| compound | space group | case | theory | result |
|---|---|---|---|---|
| CsRbLi<sub>2</sub>SiO<sub>4</sub> | P-1 | - | mBJ | calculated E<sub>g</sub> (direct) 6.550 eV |
| BaSr<sub>2</sub>Mg<sub>3</sub>O<sub>6</sub> | C2 | - | DFT-r2SCAN | calculated E<sub>g</sub> (direct) 3.832 eV |
| Si<sub>4</sub>Ge<sub>3</sub>Sn | Pmm2 | - | DFT-r2SCAN | calculated E<sub>g</sub> (direct) 0.622 eV |
| MgAu<sub>2</sub>F<sub>12</sub> | P-4m2 | P = 1.5 GPa | B3LYP | calculated E<sub>g</sub> (direct) 3.500 eV |
| Sr4MgS5 | I4/mmm | - | AM05 | calculated E<sub>g</sub> (direct) 2.380 eV |
| SiSSe | P2<sub>1</sub>/c | under uniaxial strain of -1% in the [001] direction | HSE06+D3 | calculated E<sub>g</sub> (direct) 3.921 eV; median of the optical transition energies 7.765 eV; strain energy E<sub>s</sub> 0.367 meV atom⁻¹; axial stress under uniaxial loading (tensile positive) -0.396 GPa |
| K4TlInCl6 | C2/m | +1.5% biaxial strain in the (010) plane, other dimensions held | DFT-PBEsol | calculated E<sub>g</sub> (direct) 3.373 eV |
| Zn<sub>5</sub>CdS<sub>2</sub>Se<sub>4</sub> | P1 | - | MGGAC | calculated E<sub>g</sub> (direct) 2.616 eV |
| YLu<sub>2</sub>TaO<sub>7</sub> | Cmcm | (001) in-plane biaxial strain of +1.5% | DFT-HSE06 | calculated E<sub>g</sub> (direct) 5.009 eV; strain energy E<sub>s</sub> 5.397 meV atom⁻¹; direction-averaged in-plane stress σ<sub>ip</sub> (positive for tension) 4.615 GPa |
| Cs<sub>3</sub>H<sub>2</sub>F | Cmcm | - | DFT-HSE06 | calculated E<sub>g</sub> (direct) 3.673 eV; median of the optical transition energies 11.27 eV |
| Sc<sub>2</sub>Sn<sub>2</sub>O<sub>7</sub> | C2/m | - | DFT-r2SCAN | calculated E<sub>g</sub> (direct) 3.606 eV |
| SrCaY₄O₈ | Amm2 | +2.4% (001) biaxial strain | DFT-PBEsol | calculated E<sub>g</sub> (direct) 3.236 eV |